{"compound": "CHCHCCO adsorbed on Ru(10-15)", "method": "rev-vdW-DF2", "shortest bond from adsorbate C to surface Ru [Å]": 1.99, "shortest bond from adsorbate O to surface Ru [Å]": 2.14, "longest C-H bond length within the adsorbate [Å]": 1.11, "longest C-C bond length within the adsorbate [Å]": 1.44, "C-O bond length within the adsorbate [Å]": 1.36}